r2SCAN+rVV10+SOC predicts that Re_Ti in free-standing monolayer TiS3 (remark: a shallow level, mostly set by the cell's size; depends on the cell's size; such values missed their lab check) has a trap level E_t − E_v (+/0) of 0.27 eV, a trap depth E_c − E_t (+/0) of 0.25 eV and a (+1/0) transition level referenced to vacuum of -5.31 eV.
DFT (PBEsol) gives the (21-32) twin boundary in hcp Ru (remark: the same calculation in r2SCAN missed its lab check) a grain boundary formation energy of 2.179 J m-2.
PBE0-D3(BJ)//ωB97X-D3(BJ) gives the Br-loss channel forming Te(NH2)⁻ in DEA to gaseous TeBr(NH2) (remark: not checked against measurements) a thermochemical threshold E_th(0 K) of 0.83 eV.
r2SCAN ΔSCF on r2SCAN+rVV10 geometries gives an Al atom (in C2H6Al; bonded to 2 C, and to 2 O of the surface) of reacted AlMe3 (split into C2H6Al (on O) and CH3 (on Si)) on dried amorphous SiO2, with strained, exposed Si and 1.4 free OH per nm² (coverage 0.69 per nm²) (remark: its lab check passed, but had no case like this; one small patch, and a learned potential made the glass; the surface is metastable, as it has a lower form; its calibration, in a metal, may not carry over; other products may be lower) an E_B(Al 2p3/2) (adsorbate-free surface E_vac = 0, calibrated to one experimental line) of 79.05 eV.
rev-vdW-DF2 predicts that the reaction CH3OH* + I* → CH3O* + HI* on the Mo(321) surface (remark: not checked against measurements) has a reaction energy E_rxn, non-interacting separate adsorbates of 0.74 eV.
DFT (PBEsol) predicts that a stack of amorphous Al2O3 between W(110) electrodes (remark: one small model of the interface) has an areal density of electrons transferred to the electrode (Bader) of -1.30 per nm².
rev-vdW-DF2 predicts that CH adsorbed on the Al/Ni termination of NiAl(110) has a net Bader charge of the adsorbate of -1.45 e, a ΔWF on adsorption, 0.94 nm² per adsorbate of -0.12 eV and an upper end of the adsorbate's harmonic vibrational spectrum of 2914 cm^-1.
HSE06 on r2SCAN geometries predicts that an O atom (bonded to 4 In at 2.15 to 2.24 Å) in In-Ga-Zn oxide (amorphous, 10:1:1 metal atomic ratio) (pristine, quenched model 3) (remark: such values missed their lab check; a learned potential made the glass) has a nuclear quadrupole coupling constant C_Q of ¹⁷O of 2.61 MHz.
r2SCAN-D4//PBE0-D3(BJ) gives the gas-phase reaction AlH3(NHMe2) → AlH3 + HNMe2 (remark: this method missed its lab check) a BDE_298 of 139.4 kJ mol⁻¹.
PBE0-D3(BJ)/SMD//B3LYP-D4 predicts that the aqueous cleavage of the Si-O bond of Si(OH)2-O in the ring Si(OH)2O(Si(OH)2O)3 (a cluster model of SiO2) by HF with H3O⁺ (3 further explicit waters, etchant at 1 mol/L, its parts already together, associative path) (remark: this method missed its lab check; in ωB97M-V/SMD it lies below a neighboring minimum, so is no barrier from that side) has a G(TS2) − G(separated reactants) for H transfer at 25 °C of 27.3 kJ mol⁻¹ and a free energy of the Si–O bond-breaking transition state TS4 relative to the isolated reactants at 25 °C of 35.6 kJ mol⁻¹.
r2SCAN+rVV10//rev-vdW-DF2 predicts that the sublimation 1/2 Al2(C12H27O4Si)2(Me)4(s) → AlC14H33O4Si(g) (C12H27O4Si has SMILES CC(C)(C)O[Si]([O-])(OC(C)(C)C)OC(C)(C)C) (molecular crystal, space group Pnn2, 2 formula units per primitive cell) (remark: the same calculation in rev-vdW-DF2 missed its lab check on differences between like compounds) has an energy of sublimation in the static-lattice approximation of 166.4 kJ mol⁻¹ and an enthalpy of sublimation at 298 K, estimated as the static sublimation energy minus 2RT of 161.4 kJ mol⁻¹.
r2SCAN+rVV10 predicts that HfBr4 adsorbed on Si0.5Ge0.5(100)-(2×1), with one H on each dimer atom (coverage 0.82 per nm², intact) (remark: one random arrangement of the alloy) has a net Bader charge of the adsorbate of -0.04 e and a VL shift upon adsorption of 0.45 eV.
rev-vdW-DF2 gives a 3-monolayer-thick WSe2 film stacked AbA/BcB/AbA (stacking listed bottom to top, anions in uppercase, symmetric dual-gate doping, electronic temperature 300 K, fixed atomic positions) (remark: not checked against measurements) a fractional carrier population of layer 1 from the bottom at a p-type doping of 0.3×10¹³ cm⁻² of 0.20, a fractional carrier population of layer 2 from the bottom at a p-type doping of 0.3×10¹³ cm⁻² of 0.61, a fractional carrier population of layer 3 from the bottom at a p-type doping of 0.3×10¹³ cm⁻² of 0.20, a fractional carrier population of layer 1 from the bottom at an n-type doping of 0.3×10¹³ cm⁻² of 0.30, a fractional carrier population of layer 2 from the bottom at an n-type doping of 0.3×10¹³ cm⁻² of 0.40 and a fractional carrier population of layer 3 from the bottom at an n-type doping of 0.3×10¹³ cm⁻² of 0.30.
PBE0-D3(BJ)//ωB97X-D3(BJ) predicts that the gas-phase dissociative electron attachment e⁻ + AlMe(OMe) → Al(OMe) + CH3⁻ (remark: not checked against measurements) has a thermochemical threshold E_th(0 K) of 1.54 eV.
r2SCAN meta-GGA gives an O atom (bonded to 3 In and 1 Zn at 1.98 to 2.44 Å) in In-Ga-Zn oxide (amorphous, 5:1:3 metal atomic ratio) (pristine, quenched model 2) (remark: such values missed their lab check; a learned potential made the glass) a nuclear quadrupole coupling constant C_Q of ¹⁷O of 3.70 MHz and an electric field gradient asymmetry parameter of 0.82.
HSE06-D3(BJ)//r2SCAN+rVV10 predicts that a full inhibitor layer of hexanethiol (bound by HexSH → C6H13S* + H*, opening a bond of the surface) on non-crystalline Si3N4 with 4.3 surface NH2 and 4.3 surface NH per square nanometer (supercell area 1.16 nm², surface density 2.6 molecules per nm²) (remark: r2SCAN+rVV10 missed its lab check on layers' densities and losses; one patch of a glass that a learned potential made; sensitive to the site; the slab has a lower form; this layer may not form) has a mean energy of reaction per molecule of -1.25 eV and a ΔE_r of re-attaching the weakest-held molecule of -0.80 eV.